{"compound": "orthorhombic Sc2RhB6 (scandium rhodium boride)", "space_group": "Pbam", "system": "(010) surface, outermost layer Sc, subsurface RhB", "method": "r²SCAN", "electron work function [eV]": 3.65}
{"compound": "BaAg2Te2", "space_group": "Pnma", "system": "(100) surface, ending in Ba over Te, from the bulk band edges", "method": "HSE", "E_vac − E_VBM [eV]": 3.90}
{"compound": "Nb3VO8", "space_group": "Cm", "method": "r²SCAN", "formation energy [eV per atom]": -2.77}
{"compound": "Bi1.75Ir0.25Te3", "space_group": "R-3m", "system": "random alloy", "method": "HSE", "computed band gap [eV]": 0.94}